SmMnB2 [Pnma, no. 62] by DFT (r2SCAN) → crystal density 7.32 g/cm^3, energy relative to competing phases 82 meV atom⁻¹, electronic DOS g(EF) 0.34 per eV per atom